LAK on r2SCAN geometries predicts that a Ga atom (bonded to 4 O; 3.64 Å from the defect) at an O vacancy (charge +2; the missing O was bonded to 2 In and 1 Ga; nearest metals In at 2.2 Å, Ga at 2.3 Å, In at 2.4 Å, In at 3.3 Å and Ga at 3.6 Å) in InGaZnO4 in a low-density amorphous state at 5.53 g/cm³ (remark: such values missed their lab check; a learned potential made the glass) has a NQCC C_Q for Ga-71 of 17.5 MHz.

LAK on r2SCAN geometries gives a Ga atom (bonded to 5 O; 3.34 Å from the defect) at interstitial H (charge -1; as a hydroxyl; nearest metals Ga at 2.4 Å, Ga at 2.4 Å, Ga at 2.8 Å, Ga at 3.0 Å and Ga at 3.3 Å) in a-Ga2O3 (remark: such values missed their lab check; a learned potential made the glass; metals trap two of the electrons, and in HSE06 such forms are almost never as stable as charge +1; includes a lasting rearrangement of the glass) a NQCC C_Q for Ga-71 of -24.7 MHz.

HSE06 on r2SCAN geometries predicts that a Ga atom (bonded to 4 O at 1.83 to 1.91 Å) in amorphous 2:3:1 indium-gallium-zinc oxide (quenched sample no. 1, free of defects) (remark: such values missed their lab check; a learned potential made the glass) has a NQCC C_Q for Ga-71 of 21.6 MHz.

r2SCAN gives a Ga atom (bonded to 4 O; 2.28 Å from the defect) at interstitial H (charge -1; as a hydroxyl; nearest metals Ga at 2.3 Å, Ga at 2.8 Å, In at 2.9 Å, Zn at 2.9 Å and In at 3.3 Å) in amorphous 2:2:1 indium-gallium-zinc oxide (remark: such values missed their lab check; a learned potential made the glass; metals trap two of the electrons, and in HSE06 such forms are almost never as stable as charge +1; includes a lasting rearrangement of the glass) a NQCC C_Q for Ga-71 of -15.3 MHz and an electric field gradient asymmetry parameter of 0.56.